Calculated properties

* amorphous WO3 with 4.1 OH per nm² (a model of tungsten's native oxide), carrying the product of MoF6 → MoF5* + F*, H2 adsorbed, surface cell area 1.46 nm²: r2SCAN+rVV10 (remark: one patch of a glass that a learned potential made; the precursor's own reaction is doubtful) shortest distance from the molecule's H to the surface's O 2.54 Å, net Bader charge of the adsorbed molecule 0.01 e